First-principles data

crystal; space group; system; functional; theoretical minimum vertical band gap [eV]; experimental value
ZnCd2MgS4; #156; -; DFT-PBE; 1.645; -
SnSSe; -; two-dimensional crystal, +1.5% biaxial strain in its plane; HSE06@PBE; 2.071; -
tetragonal TiBaO3; -; +0.5% biaxial strain in the (001) plane; PW91; 2.231; unstrained TiBaO3 (tetragonal, P4mm): smallest direct gap 3.13 eV (single crystal, 298 K, from k^2 extrapolation, optical absorption edge)
Al4As3Sb; R3m; -; PBEsol0; 1.883; -